Calculated properties

Formula & Space group & Case & Functional & Remark & Result \\
\hline
cubic carbon (C) & Fd-3m, No. 227 & S–S complex (S_{C}–S_{C}), charge -1, spin 1/2, about Cs symmetry, nucleus: C with 3 C at 1.50 to 1.52 Å and 1 S at 1.78 Å, 1.78 Å from the atom with the most spin, mean of 2 alike & r2SCAN on HSE06 geometries & - & ∫(ρ↑ − ρ↓) dV over the atom's Voronoi cell 0.037 electrons \\
hexagonal lanthana & - & Zr–F complex (Zr_{La}–F_{O}), charge -1, spin 1/2, on the O site with 6 La at a mean 2.73 Å, about C1 symmetry, nucleus: La with 7 O at 2.30 to 2.92 Å, 3.68 Å from the atom with the most spin & HSE06 hybrid DFT & the cell is far too small for this state; the isotropic part lacks core polarization & smallest-magnitude principal value of the HFC tensor A(¹³⁹La) -1.31 MHz; intermediate-magnitude principal value of the HFC tensor A(¹³⁹La) -3.13 MHz; largest-magnitude principal value of the HFC tensor A(¹³⁹La) 18.5 MHz \\
first-order saddle point on the gas-phase protolysis pathway from In(CH3)F2 + HF to InF3 + CH4 & - & singlet reaction channel & ωB97X-D3(BJ) & - & breaking indium–carbon bond distance 2.28 Å; Mayer bond order (MBO) of the In–C bond being broken 0.65; breaking hydrogen–fluorine bond distance 1.20 Å; Mayer bond order (MBO) of the H–F bond being broken 0.40; In···F separation in the nascent bond 2.14 Å; forming-bond In-F Mayer BO 0.43 \\
baddeleyite-type hafnia & - & W–Al complex (W_{Hf}–Al_{Hf}), charge -1, spin 1, about C1 symmetry, nucleus: Hf with 7 O at 2.03 to 2.26 Å, 3.57 Å from the atom with the most spin & PBEsol on HSE06 geometries & hardly checked against measurements for such a metal; the isotropic part lacks core polarization & A_iso(¹⁷⁷Hf) 5.75 MHz; ¹⁷⁷Hf anisotropic hyperfine parameter b (A∥ = a + 2b) 0.28 MHz \\
Mn substituting for Mo at the coincidence interface of tetragonal MoSi2(110) with Ti-terminated TiN(111) & - & substituting on the most compressed Mo site, one solute atom per 0.71 nm², matched at 4:9 surface cells, rotated by 0.1°, TiN strained by 0.9% and 0.6% & r2SCAN meta-GGA & not checked against measurements; an idealized interface, with no sites tried inside the TiN & segregation energy relative to a substitutional site in bulk MoSi2 (negative = favorable segregation) -0.15 eV \\
reactant complex of the gas-phase oxidative addition Rh(acac) + H2S → RhH(acac)(SH) & - & triplet; acac: acetylacetonate & ωB97M-V//ωB97X-D3(BJ) & not checked against measurements; a ground state's spin is unsure & ΔH(298 K) relative to separated reactants -95.6 kJ/mol \\
bare Si(111), with adatoms and rest atoms (2×2) & - & surface Si atom (bonded to 3 Si, and to C of the adsorbate; 0.3 Å above the adsorbate-free surface's top heavy atom) beside reacted AlMe2Cl (split into CH3AlCl (on Si) and CH3 (on Si)), adsorbed at a surface density of 0.65 × 10¹⁴ per cm² & HSE06 ΔSCF on r2SCAN+rVV10 geometries & its lab check passed, but had no case like this; the real surface's full reconstruction is left out; other products may be lower & E_B(Si 2p3/2) (adsorbate-free surface E_vac = 0, calibrated to one experimental line) 104.54 eV; ΔBE(Si 2p3/2) vs. the substrate peak 0.44 eV \\
reaction ScBr* → Sc* + Br* on Sc/Si-terminated ScSi(010) (axes c < a < b) & - & - & RPBE//rev-vdW-DF2 & - & E_a from the adsorbed reactant 0.61 eV \\
bare, unpassivated (-111) surface of the monoclinic polymorph of ZrO2 & - & surface O atom (bonded to 2 Zr, and to Mg of the adsorbate; level with the adsorbate-free surface's top heavy atom) beside intact adsorbed MgCp2, adsorbed at a surface density of 0.75 × 10¹⁴ per cm² & PBEsol ΔSCF on r2SCAN+rVV10 geometries & its lab check passed, but had no case like this; partly dissociated, with a bond stretched by over 18% & E_B(O 1s) (adsorbate-free surface E_vac = 0, calibrated to one experimental line) 534.86 eV; ΔBE(O 1s) vs. the substrate peak -0.48 eV \\
a-SiCN:H (21 at.% H, Si46N32C26H28) & - & reaction Si-H + HBr → Si-Br + H2 of one molecule with one Si-H bond, at one 1.5 Å bond picked as typical, with the attacked Si bonded to H at 1.50, C at 1.82, C at 1.84 and C at 1.88 Å, and the leaving H to 1 Si, at the transition state & r2SCAN+rVV10 & the glass is a bond-switching model; other bonds change too & net charge on the attacked Si by Bader partitioning 2.72 e; AIM charge on the departing hydrogen atom -0.30 e; Bader charge of the bromine from the molecule -0.60 e; Bader charge on the transferred H atom 0.18 e \\
fluorite calcium fluoride & - & Zn interstitial migration, path: the lowest for long-range travel, charge +2 & HSE06 hybrid DFT & a rival form or path lies close; not checked against measurements & lowest eigenvalue of the saddle-point elastic dipole tensor relative to the orientation-averaged ground state (positive for lattice expansion) 2.4 eV; second-largest eigenvalue of the migration dipole tensor P_sad − ⟨P_gs⟩, ground state averaged over its orientations, positive sign for dilation 7.7 eV; max. principal value of the migration dipole tensor, transition state minus orientational average of the ground state (> 0 for expansion) 8.5 eV \\
IrF6 on Al/Ir-terminated IrAl(110) with 7.8 preadsorbed H atoms/nm² & - & cell cross-section 1.02 nm^2 & RPBE//rev-vdW-DF2 & the same calculation in rev-vdW-DF2 missed its lab check on clean surfaces; the layer rearranges into a higher form than its reference, and a lower one may exist; an adsorbed state may be short-lived & adsorbate binding energy (negative = attractive) -2.70 eV \\